Computed values

- AlFeO3 (R3c): r2SCAN meta-GGA (remark: not the ground state) largest local spin magnetic moment μ_spin 4.080 Bohr magnetons